{"formula": "LaNi2PSb", "sg": "P4/nmm", "xc": "r2SCAN", "mass density [g/cc]": 7.57}
{"formula": "Co4CuLa", "sg": "P-6m2", "xc": "r2SCAN", "mass density [g/cc]": 8.30}